Relaxed structures from a DFT study of Si substituting for Ti at the coincidence interface of C54 TiSi2(001) with N-terminated TiN(111)

They can include metastable forms and reference structures, such as a clean host or a free molecule. Learned potentials proposed many of the starting structures, and made any amorphous part.

A slab (N76Si81Ti96), relaxed in r2SCAN with the first 59 atoms held:
253
Lattice="11.873 4.1324 0 2.3153 12.3972 0 0 0 33.91" pbc="T T F"
Ti 6.746 12.921 12.448
Ti 1.578 0.713 12.522
Ti 6.043 2.951 12.542
Ti 7.681 5.336 12.515
Ti 4.798 5.538 12.549
Ti 12.162 7.48 12.549
Ti 9.275 7.725 12.517
Ti 6.421 7.929 12.505
Ti 3.5 8.15 12.505
Ti 7.993 10.312 12.549
Ti 5.175 10.5 12.481
Ti 3.167 3.127 12.57
Ti 10.599 5.1 12.567
Ti 1.856 5.755 12.616
Ti 10.864 10.109 12.579
Ti 2.295 10.737 12.608
Ti 12.488 12.507 12.615
Ti 9.603 12.75 12.583
Ti 11.27 15.127 12.567
N 4.554 2.164 13.589
N 1.678 2.338 13.645
N 10.671 6.753 13.614
N 7.794 7.007 13.595
N 2.052 7.411 13.627
N 6.182 4.607 13.705
N 6.521 9.55 13.667
N 10.901 11.841 13.749
N 5.36 12.186 13.702
N 9.073 4.479 13.825
N 9.327 9.389 13.814
N 3.772 9.729 13.78
N 8.017 12.063 13.768
N 2.46 12.357 13.805
N 9.78 14.42 13.758
N 12.162 9.112 13.855
N 12.675 14.261 13.866
N 3.288 4.793 14.218
N 4.884 7.175 14.187
Si 6.691 12.444 15.05
Si 4.202 8.616 15.145
Ti 4.228 11.303 15.128
Ti 9.151 11.1 15.164
Ti 4.386 2.995 15.349
Si 9.044 5.598 15.298
Si 4.327 5.831 15.348
Ti 6.818 7.095 15.321
Ti 11.35 15.359 15.311
Si 1.913 1.937 15.376
Si 6.701 4.378 15.406
Ti 11.506 7.205 15.37
Si 9.211 8.439 15.38
Si 6.61 9.917 15.395
Si 11.436 12.152 15.444
Si 13.279 13.705 15.445
Si 9.079 14.273 15.39
Si 11.72 4.642 15.452
Ti 1.909 7.104 15.523
Si 11.635 9.757 15.483
Si 2.072 4.324 15.581
Si 10.551 5.097 5.465
N 11.823 4.235 6.434
N 9.172 4.428 6.441
N 10.662 6.633 6.435
N 4.564 2.205 6.509
N 6.201 4.594 6.512
N 3.295 4.808 6.53
N 4.904 7.204 6.518
N 2.013 7.416 6.542
N 12.274 9.143 6.525
N 9.415 9.354 6.506
N 6.521 9.595 6.502
N 3.616 9.829 6.506
N 11.025 11.766 6.535
N 8.146 11.989 6.514
N 5.23 12.216 6.489
N 9.782 14.397 6.515
N 1.645 2.409 6.575
N 7.817 6.964 6.569
N 12.636 14.192 6.588
Ti 7.576 3.661 7.315
Ti 10.782 8.399 7.305
Ti 5.01 8.88 7.337
Ti 6.627 11.269 7.322
Ti 3.73 11.495 7.29
Ti 8.263 13.662 7.341
Ti 3.074 1.478 7.353
Ti 4.683 3.869 7.354
Ti 1.803 4.098 7.384
Ti 6.266 6.266 7.364
Ti 3.401 6.478 7.366
Ti 7.893 8.667 7.355
Ti 2.141 9.066 7.392
Ti 12.389 10.814 7.386
Ti 9.516 11.033 7.35
Ti 11.125 13.416 7.389
Ti 12.113 5.855 7.549
Ti 9.108 6.08 7.539
Ti 12.745 15.755 7.55
N 6.076 2.932 8.844
N 8.026 10.316 8.848
N 5.125 10.549 8.829
N 6.757 12.942 8.846
N 1.55 0.743 8.856
N 3.18 3.154 8.872
N 10.56 5.098 8.924
N 7.694 5.303 8.866
N 4.795 5.536 8.876
N 1.905 5.744 8.887
N 12.155 7.495 8.865
N 9.298 7.704 8.864
N 6.396 7.922 8.859
N 3.513 8.142 8.868
N 10.898 10.092 8.881
N 2.26 10.762 8.87
N 12.512 12.488 8.902
N 9.649 12.712 8.872
N 11.264 15.114 8.882
Ti 4.576 2.238 10.017
Ti 4.893 7.198 10.029
Ti 9.405 9.368 10.03
Ti 6.505 9.596 10.013
Ti 3.626 9.81 10.037
Ti 8.148 11.987 10.016
Ti 5.242 12.208 9.989
Ti 9.777 14.393 10.042
Ti 1.687 2.434 10.075
Ti 9.072 4.372 10.093
Ti 6.188 4.599 10.066
Ti 3.301 4.817 10.074
Ti 10.676 6.76 10.09
Ti 7.766 6.976 10.058
Ti 2.02 7.397 10.098
Ti 12.289 9.148 10.062
Ti 11.024 11.76 10.086
Ti 2.378 12.41 10.107
Ti 12.645 14.138 10.099
N 6.643 11.253 11.223
N 3.066 1.487 11.261
N 7.565 3.646 11.306
N 4.67 3.884 11.306
N 1.797 4.095 11.325
N 12.073 5.816 11.305
N 9.183 6.045 11.311
N 6.266 6.253 11.296
N 3.397 6.466 11.324
N 10.785 8.458 11.303
N 7.887 8.658 11.268
N 5.024 8.849 11.253
N 2.137 9.075 11.331
N 9.497 11.056 11.316
N 3.777 11.457 11.301
N 11.126 13.442 11.334
N 8.26 13.669 11.259
N 12.773 15.814 11.342
N 12.389 10.825 11.35
Ti 3.102 9.154 17.393
Ti 7.902 9.161 17.442
Si 7.86 11.893 17.407
Ti 5.544 13.327 17.395
Ti 10.288 5.027 17.47
Ti 5.533 5.09 17.506
Si 3.243 6.439 17.534
Si 5.504 7.824 17.52
Si 10.288 10.536 17.503
Si 5.522 10.637 17.486
Si 3.057 11.835 17.465
Ti 10.244 13.3 17.455
Si 12.662 14.764 17.529
Si 0.847 2.338 17.578
Si 5.586 2.356 17.575
Si 3.202 3.667 17.561
Si 7.861 3.652 17.565
Si 7.985 6.454 17.571
Si 10.255 7.732 17.55
Ti 12.719 9.186 17.647
Si 12.588 11.87 17.694
Ti 0.813 0.865 19.607
Si 3.199 2.3 19.637
Ti 3.183 5.053 19.636
Si 10.323 6.416 19.645
Si 3.173 7.781 19.642
Ti 10.291 9.169 19.613
Si 7.929 10.585 19.596
Si 5.482 11.905 19.609
Si 10.263 11.888 19.628
Ti 7.875 13.293 19.61
Si 0.814 3.579 19.684
Si 10.238 3.645 19.687
Si 5.467 3.655 19.696
Ti 7.896 5.05 19.731
Si 5.531 6.516 19.696
Si 7.841 7.793 19.651
Ti 5.519 9.214 19.681
Si 3.198 10.562 19.671
Ti 12.625 13.354 19.698
Si 10.265 14.717 19.687
Si 12.752 10.613 19.762
Si 11.584 8.665 21.636
Si 11.386 5.495 21.676
Si 2.164 8.666 21.67
Si 9.077 9.803 21.713
Si 4.298 12.575 21.721
Si 9.082 12.592 21.725
Si 6.513 13.796 21.662
Si 4.374 4.6 21.843
Si 2.027 5.447 21.807
Si 6.643 5.84 21.844
Ti 9.088 7.087 21.768
Ti 6.78 11.223 21.816
Ti 1.961 2.88 21.887
Ti 6.673 3.011 21.88
Si 9.138 4.346 21.865
Si 6.789 8.565 21.872
Si 4.366 9.951 21.938
Ti 11.486 11.256 21.89
Si 11.407 14.034 21.88
Ti 13.809 15.362 21.917
Ti 4.316 7.197 21.997
Si 11.298 7.136 23.334
Si 4.247 2.85 23.434
Si 1.767 7.105 23.447
Ti 9.322 11.152 23.825
Si 9.16 13.744 23.785
Si 6.722 4.643 23.877
Si 8.956 5.707 23.914
Si 9.101 8.526 23.898
Si 1.859 9.587 23.988
Si 11.551 9.711 23.968
Ti 4.776 11.771 24.005
Ti 6.823 7.232 24.106
Si 11.446 12.766 24.089
Ti 11.293 15.423 24.122
Ti 2.946 4.923 24.204
Si 4.795 9.044 24.174
Si 7.03 9.959 24.191
Si 1.611 2.733 24.474
Si 13.958 16.077 24.467
Si 7.245 12.807 25.127
Ti 5.76 2.962 25.405
Ti 3.075 7.636 25.457
Si 5.127 5.584 25.554
Ti 11.38 7.88 25.697
Si 3.387 10.208 25.799
Si 10.287 5.272 25.895
Si 8.851 7.36 26.002
Ti 9.835 12.827 26.038
Si 0.874 1.102 26.05
Ti 7.674 5.137 26.149
Si 10.459 10.252 26.212
Ti 12.591 14.254 26.229
Si 8.057 10.843 26.29
Si 12.325 11.78 26.362
Si 10.239 15.153 26.746

A slab (N76Si80Ti97), relaxed in r2SCAN with the first 59 atoms held:
253
Lattice="11.873 4.1324 0 2.3153 12.3972 0 0 0 33.91" pbc="T T F"
Ti 6.746 12.921 12.448
Ti 1.578 0.713 12.522
Ti 6.043 2.951 12.542
Ti 7.681 5.336 12.515
Ti 4.798 5.538 12.549
Ti 12.162 7.48 12.549
Ti 9.275 7.725 12.517
Ti 6.421 7.929 12.505
Ti 3.5 8.15 12.505
Ti 7.993 10.312 12.549
Ti 5.175 10.5 12.481
Ti 3.167 3.127 12.57
Ti 10.599 5.1 12.567
Ti 1.856 5.755 12.616
Ti 10.864 10.109 12.579
Ti 2.295 10.737 12.608
Ti 12.488 12.507 12.615
Ti 9.603 12.75 12.583
Ti 11.27 15.127 12.567
N 4.554 2.164 13.589
N 1.678 2.338 13.645
N 10.671 6.753 13.614
N 7.794 7.007 13.595
N 2.052 7.411 13.627
N 6.182 4.607 13.705
N 6.521 9.55 13.667
N 10.901 11.841 13.749
N 5.36 12.186 13.702
N 9.073 4.479 13.825
N 9.327 9.389 13.814
N 3.772 9.729 13.78
N 8.017 12.063 13.768
N 2.46 12.357 13.805
N 9.78 14.42 13.758
N 12.162 9.112 13.855
N 12.675 14.261 13.866
N 3.288 4.793 14.218
N 4.884 7.175 14.187
Si 6.691 12.444 15.05
Si 4.202 8.616 15.145
Ti 4.228 11.303 15.128
Ti 9.151 11.1 15.164
Ti 4.386 2.995 15.349
Si 9.044 5.598 15.298
Si 4.327 5.831 15.348
Ti 6.818 7.095 15.321
Ti 11.35 15.359 15.311
Si 1.913 1.937 15.376
Si 6.701 4.378 15.406
Ti 11.506 7.205 15.37
Si 9.211 8.439 15.38
Si 6.61 9.917 15.395
Si 11.436 12.152 15.444
Si 13.279 13.705 15.445
Si 9.079 14.273 15.39
Si 11.72 4.642 15.452
Ti 1.909 7.104 15.523
Si 11.635 9.757 15.483
Si 2.072 4.324 15.581
N 0.057 0.026 6.52
N 4.558 2.206 6.512
N 1.672 2.425 6.52
N 9.057 4.37 6.523
N 6.173 4.59 6.523
N 3.288 4.813 6.53
N 10.67 6.77 6.522
N 7.788 6.981 6.512
N 4.9 7.196 6.518
N 2.019 7.417 6.543
N 12.283 9.168 6.538
N 9.408 9.379 6.518
N 6.522 9.592 6.504
N 3.632 9.807 6.517
N 11.026 11.769 6.539
N 8.145 11.99 6.509
N 5.254 12.208 6.5
N 12.634 14.158 6.536
N 9.763 14.379 6.526
Ti 3.053 1.476 7.331
Ti 12.047 5.822 7.35
Ti 9.166 6.039 7.343
Ti 6.284 6.261 7.342
Ti 7.902 8.651 7.332
Ti 5.017 8.867 7.333
Ti 9.516 11.044 7.348
Ti 6.636 11.263 7.318
Ti 3.754 11.476 7.332
Ti 8.251 13.658 7.337
Ti 7.549 3.651 7.351
Ti 4.666 3.869 7.351
Ti 1.787 4.086 7.361
Ti 3.4 6.478 7.363
Ti 10.783 8.431 7.354
Ti 2.137 9.083 7.37
Ti 12.395 10.826 7.383
Ti 11.133 13.433 7.368
Ti 12.748 15.825 7.356
N 1.559 0.751 8.874
N 6.064 2.924 8.876
N 3.172 3.152 8.881
N 10.56 5.099 8.886
N 7.686 5.311 8.879
N 4.786 5.532 8.894
N 1.904 5.752 8.906
N 12.167 7.501 8.886
N 9.288 7.712 8.881
N 6.401 7.917 8.867
N 3.519 8.138 8.885
N 10.9 10.106 8.91
N 8.028 10.32 8.868
N 5.136 10.54 8.858
N 2.256 10.748 8.89
N 12.513 12.495 8.912
N 9.646 12.714 8.892
N 6.759 12.938 8.865
N 11.265 15.103 8.901
Ti 4.561 2.233 10.02
Ti 1.671 2.424 10.042
Ti 9.066 4.372 10.035
Ti 10.676 6.762 10.038
Ti 7.778 6.968 10.024
Ti 4.896 7.192 10.023
Ti 9.405 9.376 10.03
Ti 6.517 9.589 10.017
Ti 3.638 9.8 10.036
Ti 8.145 11.988 10.008
Ti 5.249 12.2 9.986
Ti 9.763 14.391 10.037
Ti 6.174 4.596 10.07
Ti 3.294 4.816 10.069
Ti 2.022 7.402 10.095
Ti 12.288 9.165 10.064
Ti 11.026 11.773 10.091
Ti 2.378 12.409 10.06
Ti 12.65 14.152 10.068
N 6.644 11.252 11.229
N 3.058 1.486 11.259
N 7.57 3.651 11.299
N 4.665 3.881 11.309
N 1.793 4.089 11.321
N 12.067 5.813 11.29
N 9.186 6.041 11.294
N 6.273 6.253 11.292
N 3.397 6.466 11.327
N 10.784 8.451 11.299
N 7.893 8.651 11.267
N 5.026 8.847 11.256
N 2.134 9.081 11.327
N 9.499 11.059 11.322
N 3.772 11.46 11.295
N 11.129 13.45 11.332
N 8.259 13.67 11.264
N 12.772 15.82 11.328
N 12.389 10.828 11.353
Ti 3.094 9.136 17.376
Ti 7.898 9.148 17.432
Si 3.063 11.852 17.445
Si 7.863 11.902 17.396
Ti 5.549 13.34 17.384
Ti 10.242 13.3 17.445
Ti 10.288 5.041 17.46
Ti 5.529 5.079 17.511
Si 3.241 6.429 17.546
Si 5.497 7.812 17.509
Si 10.288 10.527 17.507
Si 5.508 10.639 17.453
Si 12.642 14.761 17.523
Si 0.866 2.346 17.597
Si 5.586 2.341 17.587
Si 3.19 3.651 17.585
Si 7.848 3.651 17.561
Si 7.988 6.45 17.57
Si 10.255 7.74 17.566
Ti 12.715 9.171 17.66
Si 12.58 11.852 17.694
Si 7.968 10.561 19.537
Si 5.462 11.923 19.543
Ti 0.801 0.857 19.621
Si 10.173 3.683 19.637
Si 10.334 6.443 19.649
Ti 5.547 9.213 19.633
Ti 10.329 9.177 19.65
Si 3.203 10.54 19.566
Si 10.248 11.9 19.614
Ti 7.833 13.275 19.636
Si 3.21 2.295 19.726
Si 0.845 3.568 19.739
Si 5.448 3.635 19.713
Ti 3.193 5.054 19.664
Ti 7.881 5.059 19.731
Si 5.534 6.521 19.695
Si 3.151 7.789 19.682
Si 7.9 7.777 19.658
Ti 12.622 13.35 19.691
Si 10.229 14.714 19.68
Si 12.778 10.592 19.766
Ti 6.765 11.189 21.637
Si 11.429 5.549 21.719
Si 2.097 8.69 21.745
Si 11.623 8.658 21.699
Si 4.291 12.483 21.713
Si 9.055 12.554 21.745
Ti 13.757 15.354 21.679
Si 6.649 5.867 21.842
Si 6.808 8.53 21.792
Si 9.112 9.836 21.768
Si 4.324 9.934 21.79
Ti 11.476 11.297 21.822
Si 6.51 13.721 21.819
Si 11.358 13.993 21.84
Ti 6.673 3.031 21.891
Si 9.111 4.383 21.872
Si 4.403 4.611 21.886
Si 2.07 5.519 21.859
Ti 9.163 7.086 21.862
Ti 1.971 2.908 22.049
Ti 4.319 7.236 22.055
Si 4.345 2.871 23.543
Si 11.312 7.188 23.528
Si 1.861 7.241 23.575
Si 0.388 0.167 23.671
Si 11.72 9.929 23.844
Si 9.062 13.756 23.776
Si 6.957 4.741 23.868
Si 9.2 8.596 23.937
Si 7.074 9.876 23.892
Si 13.547 14.394 23.937
Ti 9.271 11.168 23.97
Ti 5.406 11.935 23.979
Si 11.374 12.71 24.033
Si 9.309 5.574 24.117
Ti 6.88 7.285 24.083
Si 4.827 9.153 24.054
Ti 11.13 15.342 24.053
Ti 2.984 4.95 24.239
Si 1.4 3.022 24.9
Ti 3.636 7.482 25.368
Si 7.066 13.353 25.389
Ti 6.027 3.116 25.486
Si 5.322 5.57 25.512
Si 1.375 0.666 25.69
Si 3.273 10.113 25.731
Ti 11.12 8.631 25.76
Ti 10.739 3.889 25.875
Si 7.347 11.149 26.004
Si 8.606 7.759 26.081
Ti 9.609 12.985 26.062
Ti 12.685 13.476 26.078
Ti 7.885 5.227 26.189
Si 11.473 11.187 26.152
Si 10.352 6.277 26.478
Si 9.358 10.274 26.703
Si 10.796 15.185 26.677

A slab (N76Si81Ti96), relaxed in r2SCAN with the first 59 atoms held:
253
Lattice="11.873 4.1324 0 2.3153 12.3972 0 0 0 33.91" pbc="T T F"
Ti 6.746 12.921 12.448
Ti 1.578 0.713 12.522
Ti 6.043 2.951 12.542
Ti 7.681 5.336 12.515
Ti 4.798 5.538 12.549
Ti 12.162 7.48 12.549
Ti 9.275 7.725 12.517
Ti 6.421 7.929 12.505
Ti 3.5 8.15 12.505
Ti 7.993 10.312 12.549
Ti 5.175 10.5 12.481
Ti 3.167 3.127 12.57
Ti 10.599 5.1 12.567
Ti 1.856 5.755 12.616
Ti 10.864 10.109 12.579
Ti 2.295 10.737 12.608
Ti 12.488 12.507 12.615
Ti 9.603 12.75 12.583
Ti 11.27 15.127 12.567
N 4.554 2.164 13.589
N 1.678 2.338 13.645
N 10.671 6.753 13.614
N 7.794 7.007 13.595
N 2.052 7.411 13.627
N 6.182 4.607 13.705
N 6.521 9.55 13.667
N 10.901 11.841 13.749
N 5.36 12.186 13.702
N 9.073 4.479 13.825
N 9.327 9.389 13.814
N 3.772 9.729 13.78
N 8.017 12.063 13.768
N 2.46 12.357 13.805
N 9.78 14.42 13.758
N 12.162 9.112 13.855
N 12.675 14.261 13.866
N 3.288 4.793 14.218
N 4.884 7.175 14.187
Si 6.691 12.444 15.05
Si 4.202 8.616 15.145
Ti 4.228 11.303 15.128
Ti 9.151 11.1 15.164
Ti 4.386 2.995 15.349
Si 9.044 5.598 15.298
Si 4.327 5.831 15.348
Ti 6.818 7.095 15.321
Ti 11.35 15.359 15.311
Si 1.913 1.937 15.376
Si 6.701 4.378 15.406
Ti 11.506 7.205 15.37
Si 9.211 8.439 15.38
Si 6.61 9.917 15.395
Si 11.436 12.152 15.444
Si 13.279 13.705 15.445
Si 9.079 14.273 15.39
Si 11.72 4.642 15.452
Ti 1.909 7.104 15.523
Si 11.635 9.757 15.483
Si 2.072 4.324 15.581
N 0.057 0.026 6.519
N 4.558 2.206 6.512
N 1.672 2.425 6.52
N 9.057 4.37 6.523
N 6.173 4.59 6.523
N 3.288 4.813 6.53
N 10.67 6.77 6.522
N 7.788 6.981 6.512
N 4.9 7.196 6.518
N 2.019 7.417 6.542
N 12.283 9.168 6.538
N 9.408 9.379 6.518
N 6.522 9.592 6.503
N 3.632 9.807 6.517
N 11.026 11.769 6.539
N 8.145 11.99 6.509
N 5.254 12.208 6.5
N 12.634 14.158 6.536
N 9.763 14.379 6.526
Ti 3.053 1.476 7.331
Ti 12.047 5.822 7.35
Ti 9.166 6.039 7.343
Ti 6.284 6.261 7.342
Ti 7.902 8.651 7.332
Ti 5.017 8.867 7.332
Ti 9.516 11.044 7.348
Ti 6.636 11.263 7.317
Ti 3.754 11.476 7.332
Ti 8.251 13.658 7.337
Ti 7.55 3.651 7.351
Ti 4.666 3.869 7.351
Ti 1.787 4.086 7.361
Ti 3.4 6.478 7.363
Ti 10.783 8.431 7.354
Ti 2.137 9.083 7.37
Ti 12.395 10.826 7.383
Ti 11.133 13.433 7.368
Ti 12.748 15.825 7.355
N 1.56 0.751 8.874
N 6.064 2.924 8.876
N 3.171 3.152 8.881
N 10.56 5.099 8.886
N 7.687 5.311 8.88
N 4.786 5.532 8.894
N 1.904 5.752 8.906
N 12.167 7.501 8.886
N 9.288 7.712 8.881
N 6.401 7.917 8.867
N 3.519 8.138 8.885
N 10.9 10.106 8.91
N 8.028 10.32 8.868
N 5.136 10.54 8.858
N 2.256 10.748 8.89
N 12.513 12.495 8.912
N 9.646 12.714 8.891
N 6.759 12.938 8.865
N 11.265 15.103 8.9
Ti 4.561 2.233 10.019
Ti 1.671 2.424 10.043
Ti 9.066 4.371 10.035
Ti 10.676 6.762 10.038
Ti 7.778 6.968 10.024
Ti 4.897 7.191 10.023
Ti 9.405 9.376 10.03
Ti 6.518 9.589 10.017
Ti 3.638 9.8 10.036
Ti 8.145 11.988 10.008
Ti 5.249 12.2 9.985
Ti 9.764 14.391 10.037
Ti 6.174 4.596 10.071
Ti 3.294 4.815 10.069
Ti 2.022 7.401 10.095
Ti 12.289 9.165 10.065
Ti 11.026 11.773 10.091
Ti 2.378 12.409 10.06
Ti 12.65 14.153 10.068
N 6.644 11.252 11.228
N 3.059 1.485 11.259
N 7.57 3.651 11.299
N 4.665 3.881 11.309
N 1.793 4.089 11.32
N 12.067 5.813 11.29
N 9.186 6.041 11.294
N 6.273 6.252 11.291
N 3.397 6.466 11.327
N 10.784 8.451 11.299
N 7.893 8.651 11.267
N 5.026 8.847 11.256
N 2.135 9.08 11.327
N 9.498 11.059 11.322
N 3.772 11.46 11.295
N 11.129 13.45 11.332
N 8.259 13.67 11.264
N 12.772 15.82 11.328
N 12.388 10.828 11.353
Ti 3.098 9.142 17.367
Ti 7.897 9.161 17.442
Si 3.077 11.874 17.444
Si 7.857 11.895 17.421
Ti 5.546 13.334 17.408
Ti 10.285 5.038 17.454
Ti 5.528 5.073 17.51
Si 3.236 6.418 17.536
Si 5.501 7.805 17.476
Si 10.282 10.531 17.521
Si 5.524 10.668 17.471
Ti 10.238 13.296 17.455
Si 12.643 14.768 17.518
Si 0.863 2.338 17.607
Si 5.583 2.341 17.59
Si 3.19 3.645 17.586
Si 7.852 3.648 17.558
Si 7.987 6.444 17.553
Si 10.26 7.742 17.566
Ti 12.716 9.172 17.654
Si 12.578 11.85 17.688
Si 3.167 10.563 19.527
Ti 0.827 0.853 19.645
Si 10.197 3.676 19.637
Si 10.353 6.422 19.648
Si 3.151 7.783 19.634
Si 7.9 7.765 19.621
Ti 5.542 9.183 19.582
Si 7.915 10.585 19.614
Si 5.469 11.912 19.633
Si 10.229 11.894 19.639
Si 3.21 2.28 19.73
Si 0.831 3.583 19.729
Si 5.458 3.637 19.712
Ti 3.184 5.053 19.657
Ti 7.894 5.053 19.722
Si 5.542 6.508 19.689
Ti 10.306 9.174 19.655
Ti 7.851 13.286 19.652
Ti 12.615 13.35 19.673
Si 10.213 14.72 19.682
Si 12.766 10.599 19.76
Si 4.288 9.974 21.62
Si 11.404 5.488 21.707
Si 6.823 8.511 21.73
Si 11.595 8.617 21.7
Si 2.163 8.721 21.675
Ti 13.758 15.347 21.716
Si 6.645 5.814 21.842
Ti 9.136 7.097 21.792
Si 9.086 9.821 21.779
Ti 11.494 11.255 21.829
Si 9.044 12.575 21.782
Si 6.556 13.751 21.802
Si 11.354 14.044 21.801
Ti 6.658 3.014 21.92
Si 9.119 4.382 21.882
Si 4.352 4.591 21.873
Si 2.027 5.525 21.851
Ti 6.682 11.161 21.868
Si 4.272 12.478 21.874
Ti 1.963 2.898 21.971
Ti 4.328 7.213 21.997
Si 4.179 2.927 23.545
Si 11.406 7.038 23.467
Si 1.861 7.311 23.49
Si 5.247 9.318 23.68
Si 6.859 4.698 23.915
Si 9.363 8.523 23.887
Si 11.827 9.781 23.923
Ti 9.509 11.162 23.91
Si 2.739 12.395 23.851
Si 11.53 12.773 23.882
Si 9.153 13.737 23.855
Si 9.115 5.671 24.017
Ti 6.94 7.327 24.038
Ti 11.302 15.381 24.061
Si 1.948 10.113 24.168
Ti 5.437 12.955 24.173
Ti 2.942 5.131 24.253
Si 7.405 9.974 24.255
Si 1.762 2.914 24.653
Ti 3.563 8.128 25.185
Si 4.069 10.697 25.312
Ti 5.817 3.036 25.423
Si 5.181 5.754 25.449
Si 7.685 12.797 25.648
Ti 11.257 8.153 25.778
Si 1.197 0.908 25.902
Ti 10.48 4.731 26.015
Si 12.901 12.305 26
Ti 10.268 13.068 26.028
Si 8.524 8.126 26.099
Ti 7.71 5.584 26.166
Si 11.079 10.629 26.306
Si 8.662 10.714 26.433
Si 12.532 14.619 26.435
Si 8.116 3.174 26.63
Si 9.824 6.725 27.373
